First-principles data

With r²SCAN, we obtain for La3Ga4Ge2 (C2/m) a DOS at E_F of 0.32 per eV per atom.